Calculated properties

1. Σ29 (520)[001] symmetric tilt grain boundary in fluorite CoSi2: r2SCAN nearest-neighbour Co–Co spacing (minimum) 2.30 angstrom, smallest distance between an cobalt atom and any silicon atom 2.17 angstrom, nearest-neighbour Si–Si spacing (minimum) 2.33 angstrom